DFT results

| Formula | Space group | Case | Functional | Remark | Result |
|---|---|---|---|---|---|
| monoclinic HfO2 | - | pair made of Sr replacing Hf and an O vacancy defect (Sr_Hf–v_O), charge +1, spin 1/2, on the O site with 3 Hf at a mean 2.08 Å, about C1 symmetry, nucleus: Sr with 7 O at 2.29 to 3.08 Å, part of the defect, 2.34 Å from the atom with the most spin | DD-PBE0 on HSE06 geometries | this charge is never the stable one | Voronoi atomic spin population ρ 0.011 electrons |
| F⁻-induced Ge–O bond scission in the GeO2 model cluster Ge(OH)3-OGe(OH)3 in water | - | with 2 extra explicit water molecules and 1 M etchant, via an associative route | ωB97M-V/SMD//B3LYP-D4 | this method missed its lab check | gas-phase electronic energy component of the Gibbs free energy of activation at 25 °C 64.9 kJ/mol; continuum solvation contribution to the Gibbs energy of activation at 25 °C -4.3 kJ/mol; ΔZPE term of the free-energy barrier ΔG‡ at 25 °C -3.5 kJ/mol; thermal enthalpy term in the activation free energy at 25 °C -1.5 kJ/mol; −TΔS‡ at 25 °C 2.1 kJ/mol |
| Al3Ni2 | P-3m1 | V_Al–Cl complex, lowest among symmetry-inequivalent Al sites, Cl coordinated by 3 Al + 1 Ni, host Ni relaxed off ideal positions, incl. vacancy formation, Cl supplied by HCl with H2 released, μ(Al) from elemental Al | PBEsol on rescaled r²SCAN geometries | not checked against measurements | E_sol (no ZPE) 3.33 eV; energy of dissolution (r2SCAN ZPVE included) 3.32 eV |
| amorphous In-Ga-Zn-O (In:Ga:Zn = 3:1:2) | - | Zn atom (neighbours O at 1.95, 1.97 and 2.00 Å; H at 1.64 Å; nearest metal Zn at 3.12 Å; 1.64 Å from the defect) at two interstitial H from a split H2 (charge 0; as one H on metal and a hydroxyl; the metals nearest to either H are Zn at 1.6 Å, Zn at 1.9 Å, Ga at 2.3 Å, Zn at 2.5 Å and In at 2.7 Å) | LAK ΔSCF on r²SCAN geometries | not checked against measurements; a learned potential made the glass; includes a lasting rearrangement of the glass | ΔBE(Zn 2p) relative to the Zn mean in the defect-free film 0.05 eV |